compound & symmetry & theory & remark & result & measured \\
\hline
Mg3Rh2B10 & Cmmm & DFT-r2SCAN & - & average volume per atom 9.6 A^3/atom & - \\
RbCl$_{3}$ & Pnnm & G0W0 with spin-orbit coupling & - & calculated E$_{gap}$ 5.59 eV & - \\
SeO2 & Pna21 & r2SCAN+rVV10 & - & net spin moment 0.00 μB/atom & - \\
Y$_{3}$C$_{4}$Cl$_{2}$ & C2/m & r2SCAN+rVV10 & - & average volume per atom 17.8 A^3/atom & - \\
Ti(SCN)2Cl2 & P21/c & r2SCAN+D4 & without LO-TO splitting & highest phonon wavenumber at q = 0 (without LO–TO splitting) 2164 cm⁻¹ & - \\
vacancy-ordered double perovskite Cs$_{2}$SnBr$_{6}$ & Fm$\bar{3}$m & r2SCAN+rVV10 with independent particles and r2SCAN+rVV10's gap & - & ε$_{∞}$ (IPA) 3.82; polarization anisotropy of the absorption onset 0.00 eV & - \\
Ra$_{2}$SrF$_{6}$ & P$\bar{6}$2m & DFT-HSE06 & without LO-TO splitting & highest phonon wavenumber at q = 0 (without LO–TO splitting) 345 cm⁻¹ & - \\
Ti2GeC MAX phase & P63/mmc & DFT-r2SCAN & - & electron-phonon resistivity at 300 K 18.4 uOhm cm & resistivity = 30 μΩ cm (211 MAX phase, 300 K) \\